The (110) face of chalcopyrite InCuSe2 [I-42d] (6.1 Å film) was studied in DFT-PBEsol, where its mean nearest-neighbor separation equals 2.399 Å, its film thickness measured between the outermost atomic centers equals 4.498 Å and its smallest interatomic separation equals 2.321 Å.

The (0001) face of α-quartz SiO2 [P3221] (5.5 Å film) was studied in WC, where its E_vac − E_VBM equals 8.33 eV. As measured, SiO2 (amorphous) has an ionisation energy of 9.4 eV.

The (111) face of Ag3Hg [Pm-3m] (7.1 Å film) was studied in DFT-PBE (remark: doubtful: it includes the strain energy of another functional's geometry), where its specific surface energy equals 0.41 J/m2.

Within DFT-PBE, CoWP [Pnma] is found to have a volume of 12.2 Å³ per atom.